compound, case, method, remark, result
O vacancy with added H near the amorphous ZrO2/amorphous Al2O3 interface, 0.1 Å from interface 1 on the amorphous Al2O3 side, HISS, one site in one model; the glass itself may hold the carrier; includes a wider rearrangement of the stack; the same calculation in HSE06 missed its lab check, "ε(0/-1) − E_VBM, a-ZrO2 5.40 eV"
the transition state of the gas-phase protolysis TiI4 + CH3C(O)OH → Ti(CH3C(O)O)I3 + HI, singlet path, ωB97X-D3(BJ), -, absolute frequency of the imaginary mode 116 cm-1; total Hirshfeld charge of the reactant 1 fragment 0.01 e